r²SCAN-D4/SMD//B3LYP-D4 with no outer waters run on aqueous conversion of [FeCl2(OH)(H2O)2]⁻ (trigonal bipyramidal, quintet) to [FeCl2(OH)(H2O)]⁻ (tetrahedral, quintet), balanced with H2O(l) (remark: not checked against measurements) finished: standard Gibbs energy change at 25 °C = -2.3 kJ/mol
PBE0-D3(BJ)/SMD//B3LYP-D4 with no outer waters run on the aqueous conversion of [HfCl3(H2O)4]⁺ (pentagonal bipyramidal, singlet) to [HfCl3(H2O)3]⁺ (octahedral, singlet), balanced by liquid water (remark: not checked against measurements) finished: standard Gibbs energy change at 25 °C = 0.5 kJ/mol
ωB97M-V/SMD//B3LYP-D4 with 12 explicit outer waters and a learned potential's vibrations run on aqueous conversion of [Hf(C3H6NO3)(OH)3(H2O)] (octahedral, singlet, ligand bound by 1 alcohol O and 1 carboxyl O, protonated at amine N) to [Hf(C3H5NO3)(OH)2(H2O)2] (capped octahedral, singlet, ligand bound by 1 alcohol O, 1 amine N and 1 carboxyl O), balanced by liquid water; ligand, in any protonation state: L-serinate (remark: not checked against measurements; unsure by about 10 kJ/mol) finished: standard Gibbs energy change at 25 °C = 5.0 kJ/mol
PBE0-D3(BJ)/SMD//B3LYP-D4 with no outer waters run on aqueous conversion of [Ga(C6H19N4)(OH)(H2O)2]³⁺ (octahedral, singlet, ligand bound by 3 amine N, protonated at amine N) to [Ga(C6H19N4)(OH)(H2O)]³⁺ (trigonal bipyramidal, singlet, ligand bound by 3 amine N, protonated at amine N), balanced by liquid water; ligand, in any protonation state: triethylenetetramine (remark: not checked against measurements) finished: standard Gibbs energy change at 25 °C = 11.3 kJ/mol
ωB97M-V/SMD//B3LYP-D4 with no outer waters run on aqueous conversion of [Co(HSO4)(H2O)5]²⁺ (octahedral, singlet, ligand bound by 1 sulfuryl O, protonated at sulfuryl O) to [Co(HSO4)(H2O)5]²⁺ (octahedral, quintet, ligand bound by 1 sulfuryl O, protonated at sulfuryl O), ligand, in any protonation state: sulfate (remark: not checked against measurements) finished: standard Gibbs energy change at 25 °C = 48.7 kJ/mol
PBE0-D3(BJ)/SMD//B3LYP-D4 with no outer waters run on aqueous conversion of [Pt(C3H2O4)(OH)(H2O)]⁻ (square planar, singlet, ligand bound by 2 carboxyl O) to [Pt(C3H3O4)(OH)2(H2O)]⁻ (square planar, singlet, ligand bound by 1 carboxyl O, protonated at carboxyl O), balanced by liquid water; ligand, in any protonation state: malonate (remark: not checked against measurements) finished: standard Gibbs energy change at 25 °C = 31.0 kJ/mol
PBE0-D3(BJ)/SMD//B3LYP-D4 with no outer waters run on aqueous conversion of [TaO(C2H4NO2)2(OH)2]⁻ (pentagonal bipyramidal, singlet, ligand bound by 2 amine N and 2 carboxyl O) to [TaO(C2H4NO2)(C2H5NO2)(OH)3]⁻ (octahedral, singlet, ligand bound by 1 amine N and 1 carboxyl O, protonated at amine N), balanced by liquid water; ligand, in any protonation state: glycinate (remark: not checked against measurements) finished: standard Gibbs energy change at 25 °C = 18.3 kJ/mol
r²SCAN-D4/SMD//B3LYP-D4 with no outer waters run on aqueous conversion of [As(H2PO4)2(OH)] (trigonal pyramidal, singlet, ligand bound by 2 phosphoryl O, protonated at phosphoryl O ×4) to [As(H2PO4)2(OH)(H2O)] (seesaw, singlet, ligand bound by 2 phosphoryl O, protonated at phosphoryl O ×4), balanced by liquid water; ligand, in any protonation state: phosphate (remark: not checked against measurements) finished: standard Gibbs energy change at 25 °C = 13.8 kJ/mol
LC-ωPBE-D3(BJ)/SMD//B3LYP-D4 with no outer waters run on the aqueous conversion of [CeF3(OH)(H2O)3] (pentagonal bipyramidal, singlet) to [CeF3(OH)(H2O)2] (octahedral, singlet), balanced by liquid water (remark: not checked against measurements) finished: standard Gibbs energy change at 25 °C = -11.3 kJ/mol
ωB97M-V/SMD//B3LYP-D4 with 12 explicit outer waters and a learned potential's vibrations run on aqueous conversion of [Ru(HO2)2(H2O)4]²⁺ (octahedral, triplet, ligand bound by 2 O, protonated at O ×2) to [Ru(HO2)2(H2O)4]²⁺ (octahedral, singlet, ligand bound by 2 O, protonated at O ×2), ligand, in any protonation state: peroxide (remark: not checked against measurements; unsure by about 10 kJ/mol; a ligand is largely a radical, so the oxidation state is only formal) finished: standard Gibbs energy change at 25 °C = 7.0 kJ/mol
ωB97M-V/SMD//B3LYP-D4 with no outer waters run on aqueous conversion of [Y(C10H12N2O8)(H2O)2]⁻ (dodecahedral, singlet, ligand bound by 2 amine N and 4 carboxyl O) to [Y(C10H12N2O8)(H2O)]⁻ (pentagonal bipyramidal, singlet, ligand bound by 2 amine N and 4 carboxyl O), balanced by liquid water; ligand, in any protonation state: ethylenediaminetetraacetate (remark: not checked against measurements) finished: standard Gibbs energy change at 25 °C = 12.0 kJ/mol
PBE0-D3(BJ)/SMD//B3LYP-D4 with no outer waters run on aqueous conversion of [Y(C2H5O7P2)(H2O)6] (square antiprismatic, singlet, ligand bound by 2 phosphoryl O, protonated at alcohol O and phosphoryl O) to [Y(C2H5O7P2)(H2O)4] (capped trigonal prismatic, singlet, ligand bound by 3 phosphoryl O, protonated at alcohol O and phosphoryl O), balanced by liquid water; ligand, in any protonation state: 1-hydroxyethane-1,1-diphosphonate (remark: not checked against measurements) finished: standard Gibbs energy change at 25 °C = 4.5 kJ/mol
r²SCAN-D4/SMD//B3LYP-D4 with no outer waters run on aqueous conversion of [Sn(C6H5O2)(H2O)2]⁺ (distorted seesaw, singlet, ligand bound by 1 phenolic O and 1 phenolic OH, protonated at coordinated phenolic O) to [Sn(C6H5O2)(H2O)]⁺ (trigonal pyramidal, singlet, ligand bound by 1 phenolic O and 1 phenolic OH, protonated at coordinated phenolic O), balanced by liquid water; ligand, in any protonation state: catecholate (remark: not checked against measurements) finished: standard Gibbs energy change at 25 °C = 16.5 kJ/mol
ωB97M-V/SMD//B3LYP-D4 with no outer waters run on the aqueous conversion of [Ru(SO4)2(OH)(H2O)3]²⁻ (octahedral, doublet, ligand bound by 2 sulfuryl O) to [Ru(SO4)2(OH)(H2O)2]²⁻ (octahedral, doublet, ligand bound by 3 sulfuryl O), balanced by liquid water; ligand, in any protonation state: sulfate (remark: not checked against measurements) finished: standard Gibbs energy change at 25 °C = 9.1 kJ/mol
r²SCAN-D4/SMD//B3LYP-D4 with no outer waters run on aqueous conversion of [Ca(C5H7O2)(OH)(H2O)3] (distorted octahedral, singlet, ligand bound by 2 carbonyl O) to [Ca(C5H7O2)(OH)(H2O)4] (capped trigonal prismatic, singlet, ligand bound by 2 carbonyl O), balanced by liquid water; ligand, in any protonation state: acetylacetonate (remark: not checked against measurements) finished: standard Gibbs energy change at 25 °C = -0.9 kJ/mol
ωB97M-V/SMD//B3LYP-D4 with 12 explicit outer waters and a learned potential's vibrations run on the aqueous conversion of [Fe(C6H19N4)(OH)(H2O)2]³⁺ (octahedral, sextet, ligand bound by 3 amine N, protonated at amine N) to [Fe(C6H18N4)(H2O)2]³⁺ (octahedral, doublet, ligand bound by 4 amine N), balanced by liquid water; ligand, in any protonation state: triethylenetetramine (remark: not checked against measurements; unsure by about 10 kJ/mol) finished: standard Gibbs energy change at 25 °C = 19.0 kJ/mol